{"compound": "PaScTc2", "space_group": "Fm-3m", "method": "r2SCAN+rVV10", "shear modulus [GPa]": 20, "modulus of elasticity in tension [GPa]": 57}
{"compound": "Ca2Sb2S5", "space_group": "P21/c", "method": "r2SCAN+rVV10", "shear modulus [GPa]": 22, "modulus of elasticity in tension [GPa]": 54}
{"compound": "orthorhombic La3 Si3 Zn1", "space_group": "Cmcm, #63", "method": "r2SCAN meta-GGA", "shear modulus [GPa]": 32, "modulus of elasticity in tension [GPa]": 82}
{"compound": "tetragonal Ag6 Ca1 Si2", "space_group": "P4/mmm, #123", "method": "r2SCAN meta-GGA", "shear modulus [GPa]": 29, "modulus of elasticity in tension [GPa]": 78}
{"compound": "tetragonal In2 Si1 Te1", "space_group": "I-42d, #122", "method": "r2SCAN+rVV10", "shear modulus [GPa]": 22, "modulus of elasticity in tension [GPa]": 58}
{"compound": "orthorhombic trinickel boride", "space_group": "Pnma, #62", "method": "r2SCAN+rVV10", "shear modulus [GPa]": 92, "modulus of elasticity in tension [GPa]": 248}
{"compound": "PdSe", "space_group": "P42/m", "method": "r2SCAN meta-GGA", "shear modulus [GPa]": 25, "modulus of elasticity in tension [GPa]": 69}
{"compound": "MgBeSe2", "space_group": "Pna21", "method": "r2SCAN meta-GGA", "shear modulus [GPa]": 29, "modulus of elasticity in tension [GPa]": 76}
{"compound": "TaMn2Al5", "space_group": "I4/mmm", "method": "r2SCAN meta-GGA", "shear modulus [GPa]": 96, "modulus of elasticity in tension [GPa]": 224}
{"compound": "orthorhombic Au1 Si1", "space_group": "Pnma, #62", "method": "r2SCAN meta-GGA", "shear modulus [GPa]": 15, "modulus of elasticity in tension [GPa]": 43}
{"compound": "tetragonal Cd1 Cs2 O4 Sn1", "space_group": "I-4, #82", "method": "r2SCAN+rVV10", "shear modulus [GPa]": 16, "modulus of elasticity in tension [GPa]": 43}
{"compound": "CeMgNi4", "space_group": "F-43m", "method": "r2SCAN meta-GGA", "shear modulus [GPa]": 59, "modulus of elasticity in tension [GPa]": 155}
{"compound": "tetragonal Au4 Cu3 Pd1", "space_group": "P4/mmm, #123", "method": "r2SCAN meta-GGA", "shear modulus [GPa]": 32, "modulus of elasticity in tension [GPa]": 91}
{"compound": "tetragonal pentatantalum trisilicide", "method": "DFT (PBEsol)", "shear modulus [GPa]": 122, "modulus of elasticity in tension [GPa]": 311}
{"compound": "cubic Al8 N1 Sb7", "space_group": "F-43m, #216", "method": "DFT (PBEsol)", "shear modulus [GPa]": 18, "modulus of elasticity in tension [GPa]": 49}
{"compound": "tetragonal Al1 Pt1 Zr4", "space_group": "I422, #97", "method": "r2SCAN meta-GGA", "shear modulus [GPa]": 22, "modulus of elasticity in tension [GPa]": 62}
{"compound": "orthorhombic Bi1 Sc3 Te2", "space_group": "Cmcm, #63", "method": "r2SCAN+rVV10", "shear modulus [GPa]": 40, "modulus of elasticity in tension [GPa]": 100}
{"compound": "trigonal Ca1 Ga2 H2", "space_group": "P-3m1, #164", "method": "r2SCAN meta-GGA", "shear modulus [GPa]": 46, "modulus of elasticity in tension [GPa]": 107}
{"compound": "cubic perovskite strontium ferrate(IV)", "space_group": "Pm-3m, #221", "method": "r2SCAN meta-GGA", "shear modulus [GPa]": 105, "modulus of elasticity in tension [GPa]": 256}
{"compound": "tetragonal Cu4 Hf1 Te4", "space_group": "I-42m, #121", "method": "r2SCAN meta-GGA", "shear modulus [GPa]": 29, "modulus of elasticity in tension [GPa]": 74}
{"compound": "monoclinic N5 O1 Ti6", "space_group": "C2/m, #12", "method": "r2SCAN meta-GGA", "shear modulus [GPa]": 176, "modulus of elasticity in tension [GPa]": 435}
{"compound": "rhombohedral ordered Hf0.5Zr0.5N", "space_group": "R-3m, #166", "method": "r2SCAN meta-GGA", "shear modulus [GPa]": 160, "modulus of elasticity in tension [GPa]": 400}
{"compound": "orthorhombic Ga4 Mg2 Y1", "space_group": "Immm, #71", "method": "r2SCAN meta-GGA", "shear modulus [GPa]": 43, "modulus of elasticity in tension [GPa]": 106}
{"compound": "monoclinic Sc3 Se4", "space_group": "C2/m, #12", "method": "r2SCAN+rVV10", "shear modulus [GPa]": 44, "modulus of elasticity in tension [GPa]": 106}
{"compound": "orthorhombic Ga1 Ni1 Y1", "space_group": "Pnma, #62", "method": "r2SCAN meta-GGA", "shear modulus [GPa]": 31, "modulus of elasticity in tension [GPa]": 84}
{"compound": "orthorhombic Cu1 Er2 Ni1", "space_group": "Amm2, #38", "method": "r2SCAN meta-GGA", "shear modulus [GPa]": 28, "modulus of elasticity in tension [GPa]": 75}
{"compound": "hexagonal K1 Li1 S1", "space_group": "P63/mmc, #194", "method": "r2SCAN meta-GGA", "shear modulus [GPa]": 21.8, "modulus of elasticity in tension [GPa]": 52.6}
{"compound": "Zr2CuSb3", "space_group": "P-4m2", "method": "r2SCAN+rVV10", "shear modulus [GPa]": 50, "modulus of elasticity in tension [GPa]": 128}
{"compound": "Ca3RuO6", "space_group": "P21/c", "method": "r2SCAN meta-GGA", "shear modulus [GPa]": 57, "modulus of elasticity in tension [GPa]": 150}
{"compound": "hexagonal Fe1 Ge3 Mn4", "space_group": "P6322, #182", "method": "r2SCAN meta-GGA", "shear modulus [GPa]": 59, "modulus of elasticity in tension [GPa]": 150}
{"compound": "NiRhAs6", "space_group": "C2/m", "method": "r2SCAN meta-GGA", "shear modulus [GPa]": 67, "modulus of elasticity in tension [GPa]": 168}
{"compound": "hexagonal C3 Hf4 Sn1", "space_group": "P63/mmc, #194", "method": "r2SCAN meta-GGA", "shear modulus [GPa]": 132, "modulus of elasticity in tension [GPa]": 320}